First-principles data

r²SCAN gives Si₃CON₂ in Pmc2₁, #26 a modulus of elasticity in shear of 108 GPa and a Young's modulus of 261 GPa.

r²SCAN gives Na₂MnGeS₄ in I-4, #82 a modulus of elasticity in shear of 8 GPa and a Young's modulus of 23 GPa.

r²SCAN gives Li₅PbSn in R3m, #160 a modulus of elasticity in shear of 23 GPa and a Young's modulus of 55 GPa.

r²SCAN gives GdTe (gadolinium monotelluride) in P-6m2, #187 a modulus of elasticity in shear of 36 GPa and a Young's modulus of 91 GPa.